We ran LDA on r²SCAN+rVV10 geometries on a β-Ga2O3 film (C2/m phase, (100) orientation, free-standing, 6 cation layers) (indexed on a 12.2 × 3.0 × 5.8 Å cell, 2×1 cell, bare, doped with 1 Si for Ga and 1 N for O per 35 Å² cell, dopants in the outermost cation layer) (remark: the same calculation in r2SCAN+rVV10 missed its lab check) and found that its seg. energy vs. mid-slab position (negative = favourable) is 0.117 eV per Si.
When a freestanding (010)-oriented HfO2 thin film 6 cation layers thick, cut from the ferroelectric orthorhombic Pca2_1 phase (polar axis c, 2×1 cell, bare, doped with 1 Si for Hf per 53 Å² cell, dopants in the second cation layer at the face with the higher vacuum level before doping) is calculated with r²SCAN+rVV10 (remark: this method missed its lab check), the seg. energy vs. mid-slab position (negative = favourable) is -0.437 eV per Si.
When a 6-cation-layer (0001) free-standing slab of La2O3 in the hexagonal P-3m1 phase (indexed on a 3.9 × 3.9 × 6.1 Å cell, 2×2 cell, bare, doped with 1 Si for La and 1 N for O per 53 Å² cell, dopants in the second cation layer) is calculated with LDA on r²SCAN+rVV10 geometries (remark: the same calculation in r2SCAN+rVV10 missed its lab check), the seg. energy vs. mid-slab position (negative = favourable) is -0.166 eV per Si.